Compound, System, Method, Remark, Result
β-Si3N4(0001) with 6.0 NH2 and 6.0 NH per nm², "band of the bend of NH bonded to two Si (2 modes per cell) at the reacting site before the step Ru(dmbd)(CO)3 → Ru(dmbd)(CO)2* + CO (dmbd = 2,3-dimethylbutadiene), 1.5 nm² cell", GGA-PBEsol, not checked against measurements, IIR per cell (E ⊥ surface) 20 km/mol
"hydroxylated α-Al2O3(0001), with 15.3 bridging OH per nm²", "band of the C-C stretch of CH3 bonded to C (one mode per cell) at the reacting site after the step O-SiMe3* + ZnEt2 → O-ZnEt* + SiMe3Et (earlier: SiMe3(NMe2) binds at O-H and loses NMe2 as HNMe2), 1.4 nm² cell", rev-vdW-DF2, not checked against measurements; the product may have lower forms, IIR per cell (E ⊥ surface) 0.7 km/mol
amorphous InGaZnO4 with 6.9 OH per nm², "band of the umbrella of CH3 bonded to C (one mode per cell) at the reacting site after the step O-H* + ZnEt2 → O-ZnEt* + C2H6, 1.2 nm² cell", GGA-PBEsol, "not checked against measurements; one small patch, and a learned potential made the glass; the product may have lower forms", IIR per cell (E ⊥ surface) 2.0 km/mol
OH-terminated monoclinic HfO2(001) (7.6 bridging OH nm⁻²), "band of the Hf-Cl stretch of Cl bonded to two Hf (one mode per cell) at the reacting site after the step O-H* + HfCl4 → O-HfCl3* + HCl, 1.1 nm² cell", GGA-PBEsol, "not checked against measurements; the product may have lower forms; less sure, as it couples to atoms that were held; rough, from few k-points", "integrated IR absorption intensity per cell, summed over both in-plane polarisations 140 km/mol"
α-cristobalite SiO2(101) surface with 4.9 single silanol groups per nm², "band of the umbrella of CH3 bonded to C (mixed with the bend of CH bonded to two C and O; 5 modes per cell) at the reacting site after the step O-SiMe3* + [AlMe2(OiPr)]2 → O-Al2Me3(OiPr)2* + SiMe4 (earlier: SiMe3(NMe2) binds at O-H and loses NMe2 as HNMe2), 1.6 nm² cell", rev-vdW-DF2, not checked against measurements; the product may have lower forms, IIR per cell (E ⊥ surface) 18 km/mol
Si(110) covered with hydrogen except at the reacting site, "band of the Si-H stretch of SiH bonded to Ge and two Si (one mode per cell) beside the reacting site before the step SiH2Cl2(g) → SiHCl2* + H* (at two bonded surface atoms (bare Ge and bare Ge)), 1.3 nm² cell", GGA-PBEsol, "not checked against measurements; rough, from few k-points", "integrated IR absorption intensity per cell, summed over both in-plane polarisations 75 km/mol"
adsorbate-free Mo(110), "band of the C-H stretch of CH3 bonded to three Mo (the higher in wavenumber of 2 such; one mode per cell) at the reacting site after the step Pt(MeCp)Me3 → Pt(MeCp)Me2* + Me*, 1.1 nm² cell", r²SCAN+rVV10, "not checked against measurements; other bonds also changed, which the equation doesn't show; the product may have lower forms", IIR per cell (E ⊥ surface) 0.0 km/mol
4H-SiC(0001):OH (1 OH per top Si), "band of the bend of OH bonded to Si (mixed with the symmetric N-C stretch of CH3 bonded to N; the 3rd highest in wavenumber of 4 such; one mode per cell) at the reacting site after the step O-H* + Hf(NMe2)4 → O-Hf(NMe2)3* + HNMe2, 1.0 nm² cell", rev-vdW-DF2, not checked against measurements; an idealized termination; the product may have lower forms, IIR per cell (E ⊥ surface) 48 km/mol